Calculated properties

Mg3Au3Zn2 (space group Immm) was studied in r²SCAN, where its stiffness coefficient c11 equals 99.6 GPa, its stiffness coefficient c12 equals 85.1 GPa, its stiffness coefficient c13 equals 83.5 GPa, its stiffness coefficient c22 equals 140 GPa, its stiffness coefficient c23 equals 42.0 GPa and its stiffness coefficient c33 equals 122 GPa.